| Crystal | Case | Theory | Remark | Change in adsorption energy from the clean surface (positive if weaker) [eV] |
|---|---|---|---|---|
| adsorbed C2H5 on Mo(110) with preadsorbed C6H6 at 1.7 per nm² | surface cell area 1.75 nm² | RPBE//rev-vdW-DF2 | the same calculation in rev-vdW-DF2 missed its lab check on clean surfaces; the clean surface's cell may differ in width | 0.36 |
| CH3O adsorbed on Ru(10-15) precovered with 0.6 cymene per nm² | 1.69 nm² cell, cymene: p-cymene | rev-vdW-DF2 | this method missed its lab check on clean surfaces; the search may have missed a lower arrangement of the layer; the clean surface's cell may differ in width | -0.03 |